Simulation summary

crystal; space group; theory; paramagnet's gap by DMFT [eV]; largest instantaneous local moment along one axis by DMFT [μB]; paramagnet's largest lasting local moment along one axis by DMFT [μB]
Co2NiPt; Cmcm, orthorhombic; r2SCAN+DMFT at 600 K with a fixed double counting, paramagnetic; 0.0; 1.66; 1.00